First-principles data

Task: estimate the HSE06-D3(BJ)//r2SCAN+rVV10 with a ωB97M-V cluster correction result for the etch step (*N)2(*NH)Si(OH) + HF(g) + NH3(g) → (*N)2SiF(OH)···*NH2 + NH3(g) (HF adding across the Si-N back bond (to *NH), with NH3 as the proton's relay) on β-Si3N4(0001) (OH: 6.0 nm⁻², NH: 6.0 nm⁻²) (1.50 nm² cell) (remark: r2SCAN+rVV10 missed its lab check on barriers; a higher saddle may lie on the way; a lower path may exist; the saddle covers only a later part of the step; the saddle covers only part of the step; the surface is metastable, as it has a lower form).
Answer: back-reaction barrier from an intermediate 0.91 eV

Q: What does RPBE//r2SCAN+rVV10 give for the reaction HfCl4 → HfCl3* + Cl* (dissociative adsorption) on bare α-quartz SiO2(0001), closed by siloxane bridges (1.44 nm² cell) (remark: r2SCAN+rVV10 missed its lab check on barriers; a lower path may exist; another bond may react more easily; may be largely strain; the saddle may be that of another motion)?
A: The reverse barrier height E_b,rev is 0.60 eV.

Task: estimate the HSE06-D3(BJ)//r2SCAN+rVV10 result for the etch step F(g) → F (on its neighbour Si), with the surface's Si-Si parted (the first reaction of F• near the Ge-Si back bond of (*Ge)(*Si)(*SiF)GeF) on Si0.5Ge0.5(100)-(2×1), with one F on each dimer atom (near the site: one Si atom starts bonded to Si at 2.34, Si at 2.37, Si at 2.37, Ge at 2.40 Å, 1.22 nm² cell) (remark: this method missed its lab check on barriers; a barrierless path may exist; a lower path may exist; another bond may react more easily; its electronic state is in doubt; one random arrangement of the alloy; semilocal DFT tends to lower or remove radicals' barriers; the etchant has already bound at the start; the saddle covers only part of the step; the saddle may be that of another motion).
Answer: transition-state energy relative to the final state, E_TS − E_FS 0.94 eV

Q: What does RPBE//r2SCAN+rVV10 give for the etch step *Al + *NH + HF(g) + HF(g) → *Al-F + *NH-H + HF(g) (HF splitting its H-F bond over Al and NH, with a second HF as the proton's relay) on (NH2 + H)/AlN(10-10) (1 NH2 per top Al site, 1 H per top N site) (0.93 nm² cell) (remark: not checked against measurements; a higher saddle may lie on the way; other bonds change too; the saddle covers only a later part of the step; the saddle covers only part of the step)?
A: The backward activation energy E_a,b (adsorbed products as reference) is -0.01 eV.

Q: What does HSE06-D3(BJ)//r2SCAN+rVV10 give for the etch step (*Si)(*SiH)2SiBr + Br(g) → (*SiH)2SiBr2 + *Si• (Br• breaking the Si-Si back bond) on Si(110), with one H on each top Si atom (1.25 nm² cell) (remark: this method missed its lab check on barriers; a barrierless path may exist; a lower path may exist; semilocal DFT tends to lower or remove radicals' barriers; the etchant has already bound at the start; the saddle covers only part of the step; the saddle may be that of another motion)?
A: The transition-state energy relative to the final state, E_TS − E_FS is 0.79 eV.

Task: estimate the RPBE//r2SCAN+rVV10 result for the reaction BCl2* → BCl* + Cl* (decomposition of an adsorbed fragment; the group's Cl moves to a surface Ge atom that is three or more bonds from its site, and its B atom bonds to a surface Ge atom that is bonded to its site) at neighbouring atoms of two dimers in one row (Ge-BCl2 and Ge-Cl) on otherwise clean Ge(001)-2×1 (2.56 nm² cell) (remark: r2SCAN+rVV10 missed its lab check on barriers; other bonds change too).
Answer: reverse barrier height E_b,rev 0.66 eV

Q: What does r2SCAN+rVV10 give for a vacant O site near the interface of SiO2 on the (001) surface of Si0.5Ge0.5 strained to Si (2.0 Å into the amorphous SiO2 from interface 1, total charge 0, reaction: Si-Si + HF → Si-F + H-Si) (remark: one path at one site in one model; an end point may not be fully relaxed; more than one step, with one saddle converged; the path dips below its end; the products have a lower arrangement; not checked against measurements)?
A: The back-reaction barrier, E_b,rev is 1.65 eV.

Task: estimate the HSE06 result for an O vacancy in the near-interface region of La-doped HfO2/SiO2 on Si(001) (1.0 Å into the amorphous HfO2 from interface 2, the first interface of SiO2 with HfO2, total charge +1, reaction: H in the O vacancy → the vacancy + H on a nearby anion) (remark: one path at one site in one model; an end point may not be fully relaxed; may include a change elsewhere in the stack; not checked against measurements).
Answer: back-reaction barrier, E_b,rev 0.66 eV